DFT results

[r2SCAN+rVV10] RuO4 on amorphous HfO2 bearing 6.7 nm⁻² F, molecular adsorption, coverage 0.84 nm⁻² (remark: the gap nearly closes, so it's sensitive to the cell and method; one small patch, and a learned potential made the glass; the surface is metastable, as it has a lower form): net Bader charge on the adsorbate = -0.17 e, vacuum level shift on adsorption = -0.28 eV
[r2SCAN+rVV10] OH adsorption on the bare tetragonal-phase SrTiO3(001) slab, SrO termination, molecular adsorption, coverage 0.83 nm⁻² (remark: the real surface's reconstruction is left out): net Bader charge on the adsorbate = -0.62 e, vacuum level shift on adsorption = 0.38 eV, magnitude of the adsorbate's Hirshfeld spin moment = 0.29 μB